Task: estimate the r2SCAN+rVV10 result for the point defect Re_Ta in trirutile MgTa2O6 (on 1 of 8 sublattice sites).
Answer: net spin moment of the cell 2 μB and largest spin moment on one atom 1.095 μB